First-principles data

Within r2SCAN+rVV10, Rb2S5 in C2 is found to have a ΔHf of -0.7 eV atom⁻¹.
Ga4Rb4SiBr12 in R3, no. 146 was studied in r2SCAN+rVV10, where its ΔHf equals -1.3 eV atom⁻¹.
Co3Li2O6 in C2/m, no. 12 was studied in r2SCAN+U, where its ΔHf equals -1.5 eV atom⁻¹.
Ba3AsN in P6_3/mmc, no. 194 was studied in r2SCAN+rVV10, where its ΔHf equals -1.1 eV atom⁻¹.
CdLiBS3 in P1, no. 1 was studied in r2SCAN meta-GGA, where its ΔHf equals -0.8 eV atom⁻¹.
Measurements on Y2O3 (Ia-3) find a formation enthalpy of -1906.7 kJ/mol. yttrium sesquioxide in R-3c, no. 167 was studied in DFT (PBEsol), where its ΔHf equals -3.6 eV atom⁻¹.
Within r2SCAN+rVV10, CsSb4O6Cl in P6/mmm is found to have a ΔHf of -1.5 eV atom⁻¹.
Within r2SCAN meta-GGA, Y2N in I4_1/amd, no. 141 is found to have a ΔHf of -1.2 eV atom⁻¹.
Within DFT (PBEsol), CsV3O6(SeO3)(TeO3) in P63 is found to have a ΔHf of -1.9 eV atom⁻¹.
LaRh2B2 in I4/mmm was studied in r2SCAN meta-GGA, where its ΔHf equals -0.7 eV atom⁻¹.
Experiment gives SbOCl (monoclinic, P21/c) a formation enthalpy of -380 kJ/mol (298 K). SbOCl in C2/m was studied in r2SCAN+rVV10, where its ΔHf equals -1.3 eV atom⁻¹.
As measured, YAs (Fm-3m) has a formation enthalpy of -77.4 kcal/mol (NaCl structure). Within r2SCAN meta-GGA, rock-salt yttrium monoarsenide is found to have a ΔHf of -1.8 eV atom⁻¹.
Within r2SCAN meta-GGA, WTaB2 in Amm2, no. 38 is found to have a ΔHf of -0.6 eV atom⁻¹.
Cu4KS3 in P4/mmm, no. 123 was studied in r2SCAN+rVV10, where its ΔHf equals -0.5 eV atom⁻¹.
Measurements on Mg2Ge (Fm-3m) find a formation enthalpy of -27.53 kcal/mol (298 K). Within r2SCAN meta-GGA, anticotunnite dimagnesium germanide is found to have a ΔHf of -0.3 eV atom⁻¹.
Within r2SCAN meta-GGA, LaKGeSe4 in P2_1, no. 4 is found to have a ΔHf of -1.4 eV atom⁻¹.
MnReGdH7 in R3m, no. 160 was studied in r2SCAN meta-GGA, where its ΔHf equals -0.2 eV atom⁻¹.
Dy4Ge3S12 in R3c, no. 161 was studied in r2SCAN meta-GGA, where its ΔHf equals -1.4 eV atom⁻¹.
Within r2SCAN meta-GGA, W3P2S2 in R3m is found to have a ΔHf of -0.6 eV atom⁻¹.
Within r2SCAN meta-GGA, defect chalcopyrite ZnGa2Se4 in I-4 is found to have a ΔHf of -0.8 eV atom⁻¹.
Within r2SCAN meta-GGA, Ag2TaNbO6 in P21 is found to have a ΔHf of -2.2 eV atom⁻¹.
LiRbP in I4/mmm, no. 139 was studied in r2SCAN+rVV10, where its ΔHf equals -0.5 eV atom⁻¹.
Within r2SCAN+rVV10, TlAlMo2O8 in P-3m1 is found to have a ΔHf of -2.3 eV atom⁻¹.
Within r2SCAN meta-GGA, WLiN2 in P6_3/mmc, no. 194 is found to have a ΔHf of -0.7 eV atom⁻¹.